DFT results

compound & space group & system & method & magnetic moment [μ_B/atom] \\
\hline
Fe3In2B2 & Cmmm & spins alternating (100) planes & DFT-PBEsol & 0.00 \\
YFe2Al2 & I4/mmm & spins ferromagnetic & DFT-PBEsol & 0.25 \\
Fe2CoPd & I4/mmm & - & vdW-DF2 & 1.83 \\
Li3NpS4 & Pmmm & - & mTASK & 0.25 \\
NpOSe & P4/nmm & - & TASK & 1.00 \\
Mn5B2 & C2/c & +1% uniaxial strain along [010] & DFT-PBEsol & 0.25 \\
MnPd4CuGa2 & P4/mmm & at 6 GPa & DFT (LDA) & 0.00 \\
CrFCl2 & Immm & +2% biaxial strain in the (001) plane & DFT-HSE06 & 0.75 \\